* calcium rhodium tantalum oxide (Ca2RhTaO6) [P2_1/c, No. 14], holes: HSE06 with spin–orbit coupling thermopower S with 1e+18 carriers/cm³ at 900 K 843 μV/K, thermopower S with 1e+19 carriers/cm³ at 900 K 644 μV/K, thermopower S with 1e+20 carriers/cm³ at 900 K 446 μV/K, thermopower S with 1e+21 carriers/cm³ at 900 K 249 μV/K
* CH3NH3AsO2·H2O [P2_1, No. 4], holes: HSE06 with spin–orbit coupling thermopower S with 1e+18 carriers/cm³ at 900 K 680 μV/K, thermopower S with 1e+19 carriers/cm³ at 900 K 482 μV/K, thermopower S with 1e+20 carriers/cm³ at 900 K 283 μV/K, thermopower S with 1e+21 carriers/cm³ at 900 K 91 μV/K
* CsCl-type thallium monoiodide, n-type carriers: r2SCAN with spin–orbit coupling (remark: The undoped crystal's own electrons and holes change the coefficient by 10 μV/K or more up to 10¹⁸ per cm³ at 900 K, and the second set's often at heavier doping and lower temperature too. Those values hang on the gap, and on giving electrons and holes the same relaxation time. r2SCAN usually makes a gap too narrow. HSE06 gives these bands a gap of 1.26 eV) thermopower S with 1e+18 carriers/cm³ at 900 K -454 μV/K, thermopower S with 1e+19 carriers/cm³ at 900 K -280 μV/K, thermopower S with 1e+20 carriers/cm³ at 900 K -116 μV/K
* calcium tin sulfide (CaSnS2) [P2_1/m, No. 11], n-type carriers: r2SCAN with spin–orbit coupling (remark: The undoped crystal's own electrons and holes change the coefficient by 10 μV/K or more up to 10¹⁸ per cm³ at 900 K, and the second set's often at heavier doping and lower temperature too. Those values hang on the gap, and on giving electrons and holes the same relaxation time. r2SCAN usually makes a gap too narrow. HSE06 gives these bands a gap of 0.81 eV) thermopower S with 1e+18 carriers/cm³ at 900 K -233 μV/K, thermopower S with 1e+19 carriers/cm³ at 900 K -291 μV/K, thermopower S with 1e+20 carriers/cm³ at 900 K -139 μV/K
* aluminium trifluoride [P4/mbm, No. 127], n-type carriers: r2SCAN with spin–orbit coupling thermopower S with 1e+18 carriers/cm³ at 900 K -564 μV/K, thermopower S with 1e+19 carriers/cm³ at 900 K -367 μV/K, thermopower S with 1e+20 carriers/cm³ at 900 K -182 μV/K
* As3 Ga5 S3 [Pmm2, No. 25], n-type carriers: HSE06 with spin–orbit coupling thermopower S with 1e+18 carriers/cm³ at 900 K -476 μV/K, thermopower S with 1e+19 carriers/cm³ at 900 K -289 μV/K, thermopower S with 1e+20 carriers/cm³ at 900 K -145 μV/K
* argentous fluoride [P6_3/mmc, No. 194], n-type carriers: HSE06 with spin–orbit coupling thermopower S with 1e+18 carriers/cm³ at 900 K -530 μV/K, thermopower S with 1e+19 carriers/cm³ at 900 K -334 μV/K, thermopower S with 1e+20 carriers/cm³ at 900 K -152 μV/K
* K2Hg3Ge2S8 [C2], holes: r2SCAN with spin–orbit coupling thermopower S with 1e+18 carriers/cm³ at 900 K 631 μV/K, thermopower S with 1e+19 carriers/cm³ at 900 K 433 μV/K, thermopower S with 1e+20 carriers/cm³ at 900 K 243 μV/K, thermopower S with 1e+21 carriers/cm³ at 900 K 98 μV/K